First-principles data

crystal, space group, system, functional, remark, result
Ni₃Ga, I4/mmm, -, PET-OMat-S (machine-learned potential), -, Voigt–Reuss–Hill shear modulus 70.02 GPa; Young's modulus E in the Hill approximation 186.0 GPa; elastic stiffness constant C11 249.9 GPa; elastic stiffness constant C12 131.2 GPa; elastic stiffness constant C13 161.1 GPa; elastic stiffness constant C33 219.8 GPa
Pb₅Se₂I₆, C2/m, on the lattice of Pb5S2I6, r²SCAN+rVV10, -, electron effective mass m* 0.43 m_e
In₂GaAs₃, Immm, -, DFT (r2SCAN), -, theoretical E_g 0.00 eV
VRu₃, P6₃/mmc, -, WC, -, density of states N(E) averaged over approximately E_F ± 0.2 eV 1.368 states/eV per atom
Mn₄VFeGe₂N₂, I422, -, TASK, doubtful, density of states N(E) averaged over approximately E_F ± 0.2 eV 0.664 states/eV per atom; spin polarization near the Fermi level -61.40 %; maximum local spin moment 3.047 Bohr magnetons
MgGe₅O₆, P4mm, at 3 GPa, r²SCAN+rVV10, -, harmonic mean of the directional hole effective masses 1.175 m_e
Y₂Pt₂In, P4/mbm, -, DFT (PBEsol), -, bulk elastic modulus 109 GPa
Ga₂Se₂Te, I4₁md, "+1.5% biaxial strain in the (001) plane, other dimensions held", hybrid DFT (HSE06), -, mean nearest-neighbour distance 2.463 Å; distance from tellurium to the closest atom in its first coordination shell 2.578 Å; longest Te bond length in the first coordination shell 2.578 Å